DFT results

| crystal | case | theory | remark | zero-point correction to the reaction energy (from the separated reactants to the product) [eV] |
|---|---|---|---|---|
| H-Si(100) surface (2×1, 1 H on each dimer atom) | etch step (*Si)2(*SiH)SiF + HF(g) → (*Si)(*SiH)SiF2 + *SiH (HF breaking the Si-Si back bond; doped with P; P in place of a subsurface Si, two bonds from the site), 1.18 nm² cell | r2SCAN+rVV10 | a state is metallic, and so sensitive to the k-mesh; for very heavy doping, and the dopant's effect is uncertain by about 0.1 eV | 0.02 |